Simulation summary

- monoclinic hafnium(IV) oxide (P2₁/c), interstitial iridium atom, charge +2, spin 1/2, about Ci symmetry, nucleus: O with 4 Hf at 2.19 to 2.28 Å, 2.64 Å from the atom with the most spin, mean of 2 alike: DD-PBE0 on HSE06 geometries (remark: the sign means little, as η is near 1) C_Q(¹⁷O) -1.70 MHz
- zircon-type hafnium(IV) silicate, substitutional germanium impurity at the hafnium site, charge +1, spin 1/2, about C1 symmetry, nucleus: O with 1 Si at 1.64 Å and 2 Hf at 2.15 to 2.24 Å, 2.53 Å from the atom with the most spin: r2SCAN on HSE06 geometries C_Q(¹⁷O) 2.03 MHz, spin-up minus spin-down electron count in the atom's Voronoi cell 0.127 electrons
- α-Al2O3 (R-3c), Zn on Al's site next to Zr on Al's site, charge +1, spin 1/2, about C1 symmetry, nucleus: O with 3 Al at 1.86 to 2.02 Å, with the most spin: r2SCAN on HSE06 geometries C_Q(¹⁷O) -9.50 MHz, spin-up minus spin-down electron count in the atom's Voronoi cell 0.567 electrons
- rutile TiO2 (P42/mnm), Ga on Ti's site next to a vacancy of O, charge 0, spin 1/2, about C1 symmetry, nucleus: O with 3 Ti at 1.86 to 2.01 Å, 2.01 Å from the atom with the most spin: HSE06 (remark: the defect's images may have set the spin's place; the sign means little, as η is near 1) C_Q(¹⁷O) -1.24 MHz, EFG asymmetry (V_xx − V_yy)/V_zz 0.97
- monoclinic ZrO2 (P21/c), Cl on O's site next to Ga on Zr's site, charge -1, spin 1/2, on the O site with 3 Zr at a mean 2.09 Å, about C1 symmetry, nucleus: O with 4 Zr at 2.12 to 2.30 Å, 2.12 Å from the atom with the most spin: DD-PBE0 on HSE06 geometries (remark: this charge is never the stable one; the sign means little, as η is near 1) C_Q(¹⁷O) 0.31 MHz
- InGaZnO₄ (indium gallium zinc oxide) (P2/m), complex formed by a substitutional nitrogen impurity at the oxygen site and a substitutional nitrogen impurity at the oxygen site, Ga and Zn ordered in rows, charge +1, spin 1/2, on the O site with 2 Ga and 2 Zn at a mean 1.99 Å and the O site with 2 Ga and 2 Zn at a mean 1.99 Å, about C2h symmetry, nucleus: O with 2 Ga at 1.88 to 2.16 Å and 2 Zn at 1.97 to 1.99 Å, 3.32 Å from the atom with the most spin, mean of 4 alike: DD-PBE0 on HSE06 geometries (remark: the sign means little, as η is near 1) C_Q(¹⁷O) 2.56 MHz
- ZrSiO4 (I41/amd), F on O's site next to La on Zr's site, charge -1, spin 1/2, about Cs symmetry, nucleus: O with 1 Si at 1.61 Å and 2 Zr at 2.18 to 2.21 Å, 2.21 Å from the atom with the most spin, mean of 2 alike: r2SCAN on HSE06 geometries (remark: this charge is never the stable one) C_Q(¹⁷O) -2.52 MHz, spin-up minus spin-down electron count in the atom's Voronoi cell 0.036 electrons
- HfZrO4 (Pc), Y on Zr's site next to interstitial H, polar orthorhombic phase, Hf and Zr in alternate (001) planes, charge -1, spin 1/2, about C1 symmetry, nucleus: O with 1 H at 1.01 Å, 2 Hf at 2.11 to 2.25 Å and 1 Y at 2.36 Å, 3.32 Å from the atom with the most spin: r2SCAN on HSE06 geometries (remark: this charge is never the stable one) C_Q(¹⁷O) -6.24 MHz, spin-up minus spin-down electron count in the atom's Voronoi cell 0.073 electrons
- α-quartz germanium(IV) oxide (P3₁21), substitutional magnesium impurity at the germanium site, charge -1, spin 1/2, about C2 symmetry, nucleus: O with 2 Ge at 1.74 to 1.75 Å, 2.93 Å from the atom with the most spin, mean of 2 alike: r2SCAN on HSE06 geometries C_Q(¹⁷O) -7.43 MHz, spin-up minus spin-down electron count in the atom's Voronoi cell 0.022 electrons
- Si₂N₂O (disilicon dinitride oxide) (Cmc2₁), complex formed by an oxygen-on-nitrogen antisite defect and a substitutional aluminum impurity at the silicon site, charge -1, spin 1/2, about C1 symmetry, nucleus: O with 2 Si at 1.62 to 1.63 Å, 1.62 Å from the atom with the most spin: r2SCAN on HSE06 geometries (remark: this charge is never the stable one) C_Q(¹⁷O) -4.30 MHz, spin-up minus spin-down electron count in the atom's Voronoi cell 0.088 electrons
- cubic yttrium sesquioxide (Ia3̄), substitutional vanadium impurity at the yttrium site, charge -1, spin 3/2, on the Y site with 6 O at a mean 2.28 Å, about S6 symmetry, nucleus: O with 3 Y at 2.22 to 2.28 Å and 1 V at 2.27 Å, 2.27 Å from the atom with the most spin, mean of 6 alike: r2SCAN on HSE06 geometries C_Q(¹⁷O) -1.87 MHz, spin-up minus spin-down electron count in the atom's Voronoi cell 0.036 electrons
- MgO (Fm-3m), Rh on Mg's site, charge +2, spin 1/2, about D4h symmetry, nucleus: O with 1 Rh at 1.99 Å and 5 Mg at 2.15 to 2.29 Å, 1.99 Å from the atom with the most spin, mean of 4 alike: r2SCAN on HSE06 geometries C_Q(¹⁷O) -5.11 MHz, spin-up minus spin-down electron count in the atom's Voronoi cell 0.074 electrons